dinickel germanide (space group No. 194), uniaxial strain ε = -1.6% along [11-20] by rSCAN -> calculated band gap 0.00 eV